Computed values

| Formula | Case | Functional | Remark | Infrared intensity (per cell, field normal to the surface) [km/mol] |
|---|---|---|---|---|
| low-cristobalite SiO2(101) (single-silanol coverage: 4.9 nm⁻²) | band of the bend of OH bonded to Hf and Si (mixed with the Si-O stretch of OH bonded to Si; bend of OH bonded to Si; the higher in wavenumber of 2 such; 2 modes per cell) at the reacting site before the step Hf-O-H* + HfCl4 → Hf-O-HfCl3* + HCl (earlier: HfCl4 binds at O-H and loses Cl as HCl, then H2O replaces the grafted group's Cl with OH, releasing HCl (three times)), simulation cell of 1.6 nm² | rev-vdW-DF2 | not checked against measurements | 27 |